r2SCAN+rVV10 with HSE06 band edges gives Fd-3m LaRh2(100) on P-4m2 AlInP2(100) [zincblende (110)] (remark: this method failed a lab check: a barrier's change between two metals on one substrate) an electron Schottky barrier of 1.30 eV and a hole Schottky barrier of 0.88 eV.
r2SCAN+rVV10 gives rhombohedral PdCoO<sub>2</sub>(0001)/orthorhombic MgTi<sub>2</sub>O<sub>5</sub>(001) (remark: this method failed a lab check: work of separation) a work of separation per unit area of 2.28 J m-2.
r2SCAN+rVV10 with HSE06 band edges predicts that the cubic SiGe(110)/orthorhombic BaTiO<sub>3</sub>(010) interface has a valence band offset ΔE<sub>v</sub> (positive if lower in BaTiO<sub>3</sub>) of 3.32 eV and a conduction band offset ΔE<sub>c</sub> (positive if lower in BaTiO<sub>3</sub>) of 0.82 eV.
r²SCAN predicts that Ge- or Si-site B at the SiO<sub>2</sub>-on-Si<sub>0.75</sub>Ge<sub>0.25</sub>(001) interface (1.66×10¹⁴/cm²) (remark: energies inside the insulator are largely the cost of charging the slab; an idealized interface; this method failed its lab check) has a substitutional impurity energy on the germanium site in the bulk region of Si<sub>0.75</sub>Ge<sub>0.25</sub>, referenced to the principal interface site of 0.44 eV, a substitutional impurity energy on the silicon site in the bulk region of Si<sub>0.75</sub>Ge<sub>0.25</sub>, referenced to the principal interface site of 0.43 eV, an energy at the Ge site in the sixth atomic layer of Si<sub>0.75</sub>Ge<sub>0.25</sub> relative to the main interface site of 0.45 eV, an energy of the impurity replacing Si in the third atomic layer of Si<sub>0.75</sub>Ge<sub>0.25</sub> with respect to the main interface site of 0.38 eV, an E<sub>rel</sub> (Si site, Si<sub>0.75</sub>Ge<sub>0.25</sub> atomic layer 2, main interface site = 0) of 0.00 eV and an E<sub>rel</sub> (Ge site, Si<sub>0.75</sub>Ge<sub>0.25</sub> atomic layer 2, main interface site = 0) of 0.25 eV.